Task: estimate the RPBE result for zinc-blende AlAs (space group F-43m).
Answer: formation energy -0.5 eV per atom
As measured, it has a formation enthalpy of -116.3 kJ/mol (298.15 K).